Crystal, System, Functional, e²qQ/h of ²⁷Al [MHz], Voronoi spin population of the atom [electrons]
α-Al₂O₃, "germanium-vacancy pair (Ge_Al–Va_O), charge -2, spin 1/2, about C1 symmetry, nucleus: Al with 5 O at 1.87 to 2.05 Å, 2.34 Å from the atom with the most spin", DD-PBE0 on HSE06 geometries, -16.6, 0.043
wurtzite AlN, "silicon replacing nitrogen, charge 0, spin 1/2, about C1 symmetry, nucleus: Al with 3 N at 1.87 to 1.88 Å and 1 Si at 2.22 Å, 2.22 Å from the atom with the most spin", r²SCAN on HSE06 geometries, -2.65, 0.010